First-principles data

[rev-vdW-DF2] GaTe (R-3m, No. 166), uniaxially strained by +0.75% along [11-20] (remark: doubtful: the gap is so narrow that the bands may be crossed or inverted): calculated E_gap = 0.04 eV; vs lab value: unstrained GaTe (phase not stated): band gap = 1.65 eV (direct)